Within r²SCAN+rVV10, ScMg3TiSb4 in P21/m is found to have a site magnetic moment (max.) of 0.62 Bohr magnetons, a volume magnetization μ0M of 0.00 T, a magnitude of the spin polarisation of the Fermi-level density of states of 0.00 % and an energy of the lowest non-ferromagnetic order relative to the ferromagnetic state of -7 meV per magnetic atom.
A (103)-oriented surface of Fe₄CoB₃ in I4/mcm, tetragonal was studied in GGA-PBEsol, where its surface energy σ equals 3.15 J/m2.
Sc₂RhO₅ in C2/c, monoclinic was studied in r²SCAN, where its enthalpy of formation equals -2.67 eV per atom.
Within r²SCAN, Ra₂SiO₄ in C2/c, monoclinic (remark: the crystal is unstable) is found to have an energy release (−ΔE) for reaction with water ice of 0.20 eV per molecule.
Sr₅V₆O₁₈ in C2/m, monoclinic was studied in r²SCAN, where its crystal density equals 5.19 g/cm³, its energy relative to competing phases equals 71 meV per atom, its cohesive energy equals 5.98 eV per atom and its total DOS at the Fermi energy equals 0.27 per eV per atom.
Within the RPA on the spins' coupling (on r²SCAN+U's orbitals), Mn4GeSe2 in I4/mmm is found to have a RPA ferromagnetic stabilization energy of -398 meV per magnetic atom.
Within r²SCAN, DyZr₃N₂ in P2₁/c, monoclinic is found to have an enthalpy of formation of -1.31 eV per atom.
Within r²SCAN+DMFT at 600 K with a fixed double counting, Hf6Ti20FeC27 in Fm-3m (double counting: fixed, bands: r2scan, kelvin: 600) is found to have a magnetic-ion character at the poorer band edge in DMFT, set to 0 if gapless or if a wide band determines the gap of 0.00 %.